YSc3Al3N7 (Cm), neutral N vacancy (site 4 of 7), 42-atom cell by HSE -> calculated widest band gap in the vicinity of the Fermi level 0.681 eV, calculated energy gap between occupied and unoccupied states 0.000 eV
copper tin bromide (Cu2SnBr6), neutral Cu-on-Sn antisite defect in a sheet, 36-site supercell, all Δμ = 0 relative to the elemental phases by r²SCAN -> formation energy 2.4 eV
Ba2H2O2ClI (P3m1), Se substituting for Cl, 1 in 4 by GGA-PBEsol -> total magnetic moment per cell 0.975 Bohr magnetons, maximum atom-resolved spin moment 0.386 Bohr magnetons
barium tin oxide (BaSnO3) (Imma, no. 74), Ga-for-Sn substitution, 1/6 substitution by HSE (remark: doubtful) -> total magnetic moment per cell 0.000 Bohr magnetons, maximum atom-resolved spin moment 0.113 Bohr magnetons